Computed values

Within r²SCAN0, CdO in Fm-3m is found to have a computed band gap of 2.02 eV. When it is measured, the optical gap is 2.2 eV.
Within evGW0, thallium bismuth telluride (TlBiTe2) in R-3m (on the r2SCAN+rVV10 structure) is found to have a computed band gap of 0.80 eV.